DFT results

Q: What does DFT (PBEsol) give for the (1 0 0) AgMgIn2V3O12 surface (space group C2/c)?
A: The specific surface energy is 0.54 J m⁻².

Task: estimate the r2SCAN meta-GGA result for the (10-12) SnGe2 surface (space group P-3m1) (remark: perhaps lowered by a distortion).
Answer: specific surface energy 0.85 J m⁻²

Task: estimate the r2SCAN+rVV10 result for the (3 2 0) ordered Mg0.5Cd0.5S surface (space group Pna21).
Answer: specific surface energy 0.65 J m⁻²

Q: What does r2SCAN+rVV10 give for the (100) surface of KSc3O5 (space group P21/m)?
A: The specific surface energy is 0.82 J m⁻².

Q: What does r2SCAN meta-GGA give for the (010) surface of KY4Ge5 (space group Cmcm)?
A: The specific surface energy is 0.09 J m⁻².

Task: estimate the r2SCAN meta-GGA result for the (1 1 0) rubidium stannate surface (space group Cmcm).
Answer: specific surface energy 0.39 J m⁻²

Q: What does r2SCAN meta-GGA give for the (0001) Nb12InSnSi4C6 surface (space group P-6)?
A: The specific surface energy is 1.79 J m⁻².

Q: What does r2SCAN meta-GGA give for the (0 1 1) zinc silicon phosphide surface (space group Pna21)?
A: The specific surface energy is 1.03 J m⁻².

Q: What does r2SCAN meta-GGA give for the (1 1 0) Fe2Co surface (space group P4/mmm)?
A: The specific surface energy is 2.69 J m⁻².

Q: What does r2SCAN meta-GGA give for the (3 3 1) LaAuSn surface (space group F-43m) (remark: may be polar)?
A: The specific surface energy is 1.15 J m⁻².

Task: estimate the r2SCAN meta-GGA result for the (11-26) Be3BN3 surface (space group R3m).
Answer: specific surface energy 1.92 J m⁻²

Q: What does r2SCAN meta-GGA give for the (121) surface of Ta2C (space group Pbcn)?
A: The specific surface energy is 3.11 J m⁻².

Task: estimate the r2SCAN+rVV10 result for the (2 1 0) Nb3S4 surface (space group Pnnm).
Answer: specific surface energy 1.47 J m⁻²

Q: What does r2SCAN meta-GGA give for the (101) surface of TiNiRh2 (space group P4/mmm)?
A: The specific surface energy is 2.51 J m⁻².

Q: What does r2SCAN meta-GGA give for the (010) surface of Sm4Re3Al5 (space group P21)?
A: The specific surface energy is 1.45 J m⁻².

Q: What does r2SCAN+U give for the (10-1) surface of Li4MoO5 (space group P-1)?
A: The specific surface energy is 0.69 J m⁻².